Crystal, Space group, System, Method, Result
orthorhombic Ir₂Mo, No. 71, -, r²SCAN, average volume per atom 14.6 Å³/atom
tetragonal gallium(III) sulfide, No. 82, -, r2SCAN+rVV10, net magnetic moment μ 0.00 μ_B/atom
Zr2BeGe3Se, P4/nmm, -, r²SCAN, calculated density 6.71 g/cm^3; E_hull (compound itself excluded from the hull) 42 meV atom⁻¹; cohesive energy (E_coh) 4.96 eV/atom; DOS at the Fermi level 0.13 per eV per atom
orthorhombic Co₂Li₃Mn₃O₈, No. 42, -, r2SCAN+U, average volume per atom 9.4 Å³/atom
monoclinic CrO₆Y₂, No. 15, -, HSE, calculated minimum direct energy gap 3.14 eV
monoclinic CeLa₂O₁₀Ti₂Y, No. 6, temperature: 1600, "PET-OMat, by classical dynamics", average coefficient of linear thermal expansion between 300 K and 1600 K from MD simulations using a universal machine-learning potential 12.2 10⁻⁶/K
tetragonal B₄Ga₂Mo₂Ta, No. 131, "neutral vacant Ga site (Va_Ga), Ga-rich", r²SCAN, formation energy E_f 0.17 eV
hexagonal HS₆Sn₂Ta₃, No. 193, -, r2SCAN+rVV10, enthalpy of formation -0.89 eV/atom